Computed values

α-cristobalite SiO2(101) with a single-silanol density of 4.9 nm⁻², band of the symmetric C-H stretch of CH3 bonded to Hf (one mode per cell) at the reacting site after the step O-H* + Hf(MeCp)2Me(OMe) → O-Hf(MeCp)Me(OMe)* + MeCpH, 1.6 nm² cell / rev-vdW-DF2 (remark: not checked against measurements; the product may have lower forms) / absolute IR intensity A per cell (E-field perpendicular to the surface) 0.1 km/mol
clean Si(001)-2×1, band of the bend of OH bonded to Ge (one mode per cell) at the reacting site after the step H2O(g) → OH* + H* (at neighbouring atoms of two dimers in one row (bare Ge and bare Ge)), 2.4 nm² cell / r2SCAN+rVV10 (remark: not checked against measurements; the product may have lower forms) / absolute IR intensity A per cell (E-field perpendicular to the surface) 33 km/mol